When orthorhombic In2Cu5ZnCa4 [Amm2, no. 38] is calculated with r²SCAN, the volume is 20 Å³ per atom.